First-principles data

We ran r2SCAN meta-GGA on Zr2PdCu (Amm2) and found that its Pd–Cu nearest-neighbor distance is 2.69 Å, its Zr–Cu nearest-neighbor distance is 2.78 Å and its Zr–Pd nearest-neighbor distance is 2.79 Å.

We ran r2SCAN+rVV10 on NaBaSbS$_3$ (P2$_1$/c) and found that its stiffness matrix element C$_{46}$ is 2.8 GPa.

When Ba$_2$Au$_5$Zn$_5$ (Pmmm) is calculated with r2SCAN meta-GGA, the lightness (L*) is 88, the CIELAB red-green coordinate a* is -1, the colour coordinate b* is 7 and the chroma (C*$_{ab}$) is 7.

When HfNi2Al5 (I4/mmm) is calculated with r2SCAN meta-GGA, the Fermi-level density of states is 0.28 per eV per atom.